First-principles data

At the r²SCAN level, triclinic K4TlVMo2O12 (P-1) shows a formation energy from the elements of -2.13 eV atom⁻¹.
According to r²SCAN, YNi4In (P63mc) has a formation energy from the elements of -0.34 eV atom⁻¹.